optB88-vdW gives a 2D sheet of GeBiSbTe4 (#160) (1 layer thick) (remark: doubtful: it includes the strain energy of another functional's geometry) a formation energy of -0.09 eV per atom. PBE predicts that Bi2Sb2Se3Te3 (#8) has a formation energy of -0.25 eV per atom. PET-MAD-S 1.6 (machine-learned potential) gives Nb2W3S5Se5 (#8) (remark: doubtful: it includes the strain energy of another functional's geometry) a formation energy of -0.90 eV per atom. PW91 gives RuMo2IrSi8 (#65) (remark: doubtful: it includes the strain energy of another functional's geometry) a formation energy of -0.21 eV per atom. PET-OMat-S (machine-learned potential) predicts that Nb4CN4 (#87) has a formation energy of -0.80 eV per atom. LDA gives Ti6BSi2 (P-62m) (remark: doubtful: it includes the strain energy of another functional's geometry) a formation energy of -0.70 eV per atom. PW91 predicts that ZrBe5 (#155) has a formation energy of 0.34 eV per atom. PBEsol gives K5AuAs2 (P63/mmc) a formation energy of -0.42 eV per atom. BLYP predicts that PtPdNi2Si4 (Pm) has a formation energy of -0.36 eV per atom. rev-vdW-DF2 gives a 2D sheet of InGa2Se3 (#8) (1 layer thick) a formation energy of -0.47 eV per atom. PET-OMat-S (machine-learned potential) gives Al6AsP5 (Cm) a formation energy of -0.60 eV per atom. MACE-MPA-0 (machine-learned potential) predicts that La2YLuO6 (#8) has a formation energy of -3.61 eV per atom.